Calculated properties

Compound; Case; Method; Remark; Overall reaction energy, normalized per atom removed [eV]
6-fold site of α-AlF3(01-12); reaction Al* + 3 F* + HNMe2(g) → Al vacancy + AlF2(NMe2)(g) + HF(g) at a top Al atom (originally bonded to 6 F), 1.92 nm^2 surface supercell; HSE06-D3(BJ)//r2SCAN+rVV10; r2SCAN+rVV10 missed its lab check on which materials etch; 6.13